When CFO adsorbed on the Ru(0001) surface precovered with 9.8 × 10^14 O atoms/cm² (A = 1.02 nm²) is calculated with RPBE//rev-vdW-DF2 (remark: the same calculation in rev-vdW-DF2 missed its lab check on clean surfaces; an adsorbed state may be short-lived), the change in adsorption energy from the clean surface (positive if weaker) is 0.84 eV. When AlH(CH3) on Al/Rh-terminated RhAl(110) in the presence of preadsorbed chlorine (5.9 × 10¹⁴ atoms/cm²) (A = 1.01 nm²) is calculated with rev-vdW-DF2 (remark: this method missed its lab check on clean surfaces; a bond is so stretched that an adsorbate may be little more than its pieces), the change in adsorption energy from the clean surface (positive if weaker) is -0.02 eV. We ran RPBE//rev-vdW-DF2 on PF3-precovered (3.7 nm⁻²), Si-terminated Mo3Si(110) with adsorbed SiH3SiH2 (A = 1.35 nm²) (remark: the same calculation in rev-vdW-DF2 missed its lab check on clean surfaces; the layer rearranges into a higher form than its reference, and a lower one may exist; an adsorbate has partly split) and found that its change in adsorption energy from the clean surface (positive if weaker) is 1.22 eV. When Al(CH3)2 adsorbed on Al/Ni-terminated NiAl(110) precovered with 1.2 iPr-amd per nm² (1.64 nm² cell, iPr-amd: N,N'-diisopropylacetamidinate) is calculated with rev-vdW-DF2 (remark: this method missed its lab check on clean surfaces; the clean surface's cell may differ in width), the change in adsorption energy from the clean surface (positive if weaker) is 0.05 eV. We ran r2SCAN+rVV10//rev-vdW-DF2 on Rh(EtCp)(chd) adsorbed on Rh(211) precovered with 11.2 H per nm² (1.78 nm² cell, chd: 1,3-cyclohexadiene) (remark: the same calculation in rev-vdW-DF2 missed its lab check on clean surfaces; an adsorbate's ring lies on the surface, and has nearly left its metal; the slab's lower magnetic state isn't used; it binds differently on the clean surface) and found that its change in adsorption energy from the clean surface (positive if weaker) is 0.66 eV. We ran RPBE//rev-vdW-DF2 on atomic Al adsorbed on Al-terminated θ-CuAl2(001) precovered with 8.2 F per nm² (A = 1.83 nm²) (remark: the same calculation in rev-vdW-DF2 missed its lab check on clean surfaces; the surface itself rearranges; may include a further rebuilding of the surface; the clean surface's cell may differ in width) and found that its change in adsorption energy from the clean surface (positive if weaker) is 0.64 eV. When SiH3Cl adsorbed on Si-terminated MnP-structured RhSi(011) (b < a < c) precovered with 12.6 Si nm⁻² (A = 1.58 nm²) is calculated with r2SCAN+rVV10//rev-vdW-DF2 (remark: the same calculation in rev-vdW-DF2 missed its lab check on clean surfaces; an adsorbed state may be short-lived; the search may have missed a lower arrangement of the layer; the clean surface was searched harder than the layer; it binds differently on the clean surface), the change in adsorption energy from the clean surface (positive if weaker) is 0.33 eV. When BH2 on Ir(111) + 2.5 Me-amd/nm² precoverage (1.61 nm² cell, Me-amd: N,N'-dimethylacetamidinate) is calculated with rev-vdW-DF2 (remark: this method missed its lab check on clean surfaces; the clean surface's cell may differ in width), the change in adsorption energy from the clean surface (positive if weaker) is 0.17 eV. We ran optB88-vdW//rev-vdW-DF2 on PF3-precovered (1.8 nm⁻²), Si-terminated CoSi2(111) with adsorbed SiH3SiHSiH3 (A = 1.12 nm²) (remark: the same calculation in rev-vdW-DF2 missed its lab check on clean surfaces; an adsorbed state may be short-lived; a bond is so stretched that an adsorbate may be little more than its pieces) and found that its change in adsorption energy from the clean surface (positive if weaker) is 0.21 eV. We ran r2SCAN+rVV10//rev-vdW-DF2 on AlH3(N(CH3)3) adsorbed on Al-terminated γ-TiAl(110) precovered with 6.6 I per nm² (A = 1.37 nm²) (remark: the same calculation in rev-vdW-DF2 missed its lab check on clean surfaces; the layer rearranges into a higher form than its reference, and a lower one may exist; it may split as it lands; may include a further rebuilding of the surface; the slab's lower magnetic state isn't used; it binds differently on the clean surface) and found that its change in adsorption energy from the clean surface (positive if weaker) is 0.83 eV. When CoAl(110) (Al/Co-terminated, 6.6 CO per nm² precoverage) with adsorbed AlH3(N(CH3)3) (A = 0.91 nm²) is calculated with r2SCAN+rVV10//rev-vdW-DF2 (remark: the same calculation in rev-vdW-DF2 missed its lab check on clean surfaces; it may split as it lands; the slab's lower magnetic state isn't used), the change in adsorption energy from the clean surface (positive if weaker) is 0.37 eV. When AlH3(N(CH3)3) adsorbed on Mo(110) precovered with 2.9 (CH3)3CN per nm² (1.75 nm² cell) is calculated with optB88-vdW//rev-vdW-DF2 (remark: the same calculation in rev-vdW-DF2 missed its lab check on clean surfaces; it may split as it lands; an adsorbed state may be short-lived; the clean surface's cell may differ in width), the change in adsorption energy from the clean surface (positive if weaker) is 0.82 eV. When SiH3CH3/C54-TiSi2(111) (Si termination, I precoverage 5.9 nm⁻²) (A = 1.36 nm²) is calculated with rev-vdW-DF2 (remark: this method missed its lab check on clean surfaces; the layer has a lower arrangement that the search missed; it binds differently on the clean surface), the change in adsorption energy from the clean surface (positive if weaker) is 0.09 eV. When Ni(CH3CH(CH3)NCHCHNC(CH3)CH3)(iPr-dad) adsorbed on Ni/Si-terminated NiSi(111) precovered with 13.0 Si per nm² (1.54 nm² cell, iPr-dad: 1,4-diisopropyl-1,4-diazabutadiene) is calculated with optB88-vdW//rev-vdW-DF2 (remark: the same calculation in rev-vdW-DF2 missed its lab check on clean surfaces; the surface itself rearranges; the search may have missed a lower arrangement of the layer; the clean surface was searched harder than the layer), the change in adsorption energy from the clean surface (positive if weaker) is 1.21 eV. We ran rev-vdW-DF2 on SiH2Cl2 on Ru/Si-terminated RuSi(110) (CsCl type) with 7.2 Cl/nm² precoverage (A = 0.97 nm²) (remark: this method missed its lab check on clean surfaces; the layer rearranges into a higher form than its reference, and a lower one may exist; an adsorbed state may be short-lived; it may split as it lands) and found that its change in adsorption energy from the clean surface (positive if weaker) is 1.09 eV. When Al(CH3)2 adsorbed on Al/Ir-terminated IrAl(110) precovered with 9.8 F per nm² (1.02 nm² cell) is calculated with RPBE//rev-vdW-DF2 (remark: the same calculation in rev-vdW-DF2 missed its lab check on clean surfaces; the surface itself rearranges; an adsorbed state may be short-lived; the layer has a lower arrangement that the search missed; the search may have missed a lower arrangement of the layer; may include a further rebuilding of the surface; it binds differently on the clean surface), the change in adsorption energy from the clean surface (positive if weaker) is -1.22 eV. When SiHI2 adsorbed on the Si-terminated TaSi2(10-12) surface pre-covered by 9.2 Cl nm⁻² (A = 1.53 nm²) is calculated with optB88-vdW//rev-vdW-DF2 (remark: the same calculation in rev-vdW-DF2 missed its lab check on clean surfaces; the surface itself rearranges; the layer rearranges into a higher form than its reference, and a lower one may exist; an adsorbed state may be short-lived; the layer has a lower arrangement that the search missed; may include a further rebuilding of the surface; the layer is metastable), the change in adsorption energy from the clean surface (positive if weaker) is 1.66 eV. We ran optB88-vdW//rev-vdW-DF2 on SiHI2 adsorbed on Si-terminated IrSi(011) (axes b < a < c) carrying 5.1 preadsorbed F per nm² (A = 1.57 nm²) (remark: the same calculation in rev-vdW-DF2 missed its lab check on clean surfaces; an adsorbed state may be short-lived) and found that its change in adsorption energy from the clean surface (positive if weaker) is 0.07 eV. When CH3(ads) on CoSi(100) (Co/Si-terminated, precovered with Cp at 1.9 × 10¹⁴ cm⁻²) (A = 1.56 nm²) is calculated with r2SCAN+rVV10//rev-vdW-DF2 (remark: the same calculation in rev-vdW-DF2 missed its lab check on clean surfaces; the slab's lower magnetic state isn't used; the clean surface's cell may differ in width), the change in adsorption energy from the clean surface (positive if weaker) is 0.06 eV. We ran r2SCAN+rVV10//rev-vdW-DF2 on H2 on Al/Sc-terminated Al3Sc(111) in the presence of preadsorbed chlorine (8.6 × 10¹⁴ atoms/cm²) (A = 1.16 nm²) (remark: the same calculation in rev-vdW-DF2 missed its lab check on clean surfaces; it binds differently on the clean surface) and found that its change in adsorption energy from the clean surface (positive if weaker) is 0.25 eV. When adsorbed SiH3CH3 on tetragonal MoSi2(112) (Si termination, 12.1 O/nm² preadsorbed) (A = 1.24 nm²) is calculated with optB88-vdW//rev-vdW-DF2 (remark: the same calculation in rev-vdW-DF2 missed its lab check on clean surfaces; the surface itself rearranges; the layer has a lower arrangement that the search missed; may include a further rebuilding of the surface; it binds differently on the clean surface), the change in adsorption energy from the clean surface (positive if weaker) is -0.35 eV. We ran RPBE//rev-vdW-DF2 on HI adsorbed on Si-terminated PtSi(011) (axes b < a < c) carrying 6.3 preadsorbed I per nm² (A = 1.58 nm²) (remark: the same calculation in rev-vdW-DF2 missed its lab check on clean surfaces; the surface itself rearranges; an adsorbed state may be short-lived) and found that its change in adsorption energy from the clean surface (positive if weaker) is -0.07 eV. When CH3-precovered (7.2 nm⁻²), Al-terminated Al3Ta(110) with adsorbed Al(C2H5)3 (A = 1.4 nm²) is calculated with RPBE//rev-vdW-DF2 (remark: the same calculation in rev-vdW-DF2 missed its lab check on clean surfaces; it may split as it lands; an adsorbed state may be short-lived; the layer has a lower arrangement that the search missed; it binds differently on the clean surface), the change in adsorption energy from the clean surface (positive if weaker) is 0.47 eV.